According to WC, Zr7C3N4 (R-3m) (remark: doubtful: it includes the strain energy of another functional's geometry) has a formation energy from the elements of -1.70 eV atom⁻¹.

According to LDA (VWN), SbOBr (P4/nmm) has an effective mass of electrons of 0.35 m₀.

According to MS2, LaAuS2 (Pc) (remark: doubtful: it includes the strain energy of another functional's geometry) has a formation energy from the elements of -1.37 eV atom⁻¹.

According to HSE06, AmOCl (P4/nmm) (+1.5% uniaxial strain along [110]) (remark: doubtful) has a calculated electronic band gap of 2.27 eV.

At the vdW-DF level, CrFe2Rh (I4/mmm) (remark: doubtful) shows a net magnetization of 0.64 μ_B/atom.

At the WC level, CrB-type ScSi (Cmcm) (+1% biaxial strain in the (100) plane) shows an average volume per atom of 18.0 A^3/atom.

At the PBEsol+DMFT level, Mn7Co (R-3m) shows a largest persistent d-electron local moment in the paramagnet of 3.645 μ_B and a maximum short-time (τ = 0) d-shell moment of 3.778 μ_B.

According to GGA-PBEsol, MnCoFe2 (P4/mmm) (-0.75% uniaxial strain along [001]) has a net magnetization of 1.85 μ_B/atom.

At the DD-RSH-CAM level, C8H18As2O4 (C2/m) (at 2 GPa) shows a calculated electronic band gap of 7.40 eV.

According to MACE-MPA-0 (machine-learned potential), Ca5Cd4Sn (P4/mmm) has a C44 of 26.01 GPa, a polycrystalline Poisson's ratio ν (Hill average) of 0.244, a polycrystalline longitudinal sound velocity of 3.454 km s⁻¹, a polycrystalline transverse sound velocity of 2.009 km s⁻¹ and a Debye temperature from elastic wave velocities of 217.2 K.

According to MACE-MPA-0 (machine-learned potential), AlBPSb (Pm) has a Voigt–Reuss–Hill shear modulus of 30.73 GPa, a Young's modulus (Voigt–Reuss–Hill average) of 81.64 GPa, a polycrystalline Poisson's ratio ν (Hill average) of 0.329, a Vickers hardness HV from an empirical formula of 4.640 GPa, a polycrystalline longitudinal sound velocity of 5.452 km s⁻¹ and a polycrystalline transverse sound velocity of 2.756 km s⁻¹.

According to GGA-PBEsol, Co3Ga (Immm) has an average volume per atom of 11.2 A^3/atom.